First-principles data

At the MACE-MPA-0 (machine-learned potential) level, the VPtGa (110) surface [I4mm] (slab thickness = 7.8 Å) shows a surface energy of 1.52 J/m2. At the BEEF-vdW level, the RaAg$_{2}$SnSe$_{4}$ (100) surface [I222] (slab thickness = 10.5 Å) (remark: doubtful: it includes the strain energy of another functional's geometry) shows a surface energy of 0.31 J/m2.